Calculated properties

Calculations on ZnPtIrZr (I-4m2) with BEEF-vdW yield a ΔH$_f$ of -0.78 eV/atom.

With r2SCAN-L, we obtain for ZnPdPt (I4mm) a ΔH$_f$ of -0.43 eV/atom.

With DFT (PBEsol), we obtain for LaScO3 (P-6m2) a ΔH$_f$ of -3.25 eV/atom.

Calculations on Cs2AgCl (Cmcm) with r2SCAN+rVV10 yield a ΔH$_f$ of -1.10 eV/atom.

Calculations on ZnCuAuRh (Pmmm) with rev-vdW-DF2 yield a ΔH$_f$ of -0.18 eV/atom.

With DFT (r2SCAN), we obtain for BaRbCO$_3$F (P-6m2) a ΔH$_f$ of -2.58 eV/atom.

Calculations on Al$_2$Y$_2$Sc$_3$N$_7$ (R-3m) with PET-OMat-S (machine-learned potential) yield a ΔH$_f$ of -1.58 eV/atom.

Calculations on PdCa$_2$ (I4/mmm) with DFT (PBEsol) yield a ΔH$_f$ of -0.46 eV/atom.

With DFT (PBEsol), we obtain for Mo$_3$B$_2$ (P4/mbm) a ΔH$_f$ of -0.43 eV/atom.

With hybrid DFT (HSE06), we obtain for NbRh2Al (Fm-3m) a ΔH$_f$ of -0.82 eV/atom.

With hybrid DFT (HSE06), we obtain for TiTa2Si2 (P4/mbm) (remark: doubtful: it includes the strain energy of another functional's geometry) a ΔH$_f$ of -0.79 eV/atom.

With hybrid DFT (HSE06), we obtain for Lu$_3$C (Immm) a ΔH$_f$ of -0.26 eV/atom.

Calculations on CdNa$_2$GeSe$_4$ (I-42m) with DFT (LDA) (remark: doubtful: it includes the strain energy of another functional's geometry) yield a ΔH$_f$ of -0.68 eV/atom.

Calculations on Sc4Sb3S (Cmmm) with r2SCAN+SOC yield a ΔH$_f$ of -1.34 eV/atom.

With hybrid DFT (HSE06), we obtain for YIn$_3$Sb$_2$Se$_6$ (Cm) a ΔH$_f$ of -0.67 eV/atom.

With r2SCAN+rVV10, we obtain for In$_3$CuNi$_2$ (Cmmm) a ΔH$_f$ of -0.18 eV/atom.

With DFT (r2SCAN), we obtain for GaLiC (F-43m) (remark: doubtful: two programs disagree under PBEsol) a ΔH$_f$ of 0.01 eV/atom.

Calculations on ZrMg$_3$ (P4/mmm) with r2SCAN-L yield a ΔH$_f$ of -0.01 eV/atom.

With DFT (PBEsol), we obtain for ZrHfGe$_2$O$_8$ (I-4) a ΔH$_f$ of -2.66 eV/atom.

Calculations on InSnS3 (P-31m) with rVV10 yield a ΔH$_f$ of -0.46 eV/atom.

With MACE-MPA-0 (machine-learned potential), we obtain for In3GaAl2As6 (P3m1) a ΔH$_f$ of -0.31 eV/atom.

Calculations on Ba4Tl3InBi4 (Cm) with DFT (LDA) (remark: doubtful: it includes the strain energy of another functional's geometry) yield a ΔH$_f$ of -0.63 eV/atom.

With MACE-MPA-0 (machine-learned potential), we obtain for AgCd2GaS4 (Pmn21) a ΔH$_f$ of -0.59 eV/atom.

With r2SCAN+D3(BJ), we obtain for TlKTe$_2$ (I4/mcm) a ΔH$_f$ of -0.67 eV/atom.